Computed values

InMo (Pm3̄m, no. 221) was studied in WC (remark: doubtful: it includes the strain energy of another functional's geometry), where its enthalpy of mixing ΔH_mix with respect to pure Im3̄m molybdenum and Im3̄m indium equals 547.2 meV per atom.